Calculated properties

Crystal  Symmetry  Case  Functional  Calculated band gap Eg [eV]
Hf3NiCoSi4  Cm  -  PBEsol  0.00
W2Fe3Si  P63/mmc  spins parallel  PBEsol+SOC  0.00
Zr2HfSe6  P-31m  P-31m order with 67% unlike pairs  HSE06+D3  1.05
Ga2CuPS2  I-4m2  +3% uniaxial strain along [001]  HSE06  1.63
AgY4Mg3  P4/mmm  -1.5% biaxial strain in the (110) plane  HSE06  0.00
Al3Co3Nb2TaLi3  Imm2  Imm2 order with 100% unlike pairs  HISS  1.32
AgNi4Ca2Sb3  P-4m2  -  PBEsol  0.00
Al4Cr3  I4/mmm  -0.8% biaxial strain in the (001) plane  PBEsol+DMFT  0.00